DFT results

## BaGaTaO5 (C2/c), electrons
HSE06 with spin–orbit coupling results
600 K Seebeck coefficient when doped to 1e+18 carriers per cubic centimeter: -582 μV K⁻¹
600 K Seebeck coefficient when doped to 1e+19 carriers per cubic centimeter: -386 μV K⁻¹
600 K Seebeck coefficient when doped to 1e+20 carriers per cubic centimeter: -208 μV K⁻¹
600 K Seebeck coefficient when doped to 1e+21 carriers per cubic centimeter: -96 μV K⁻¹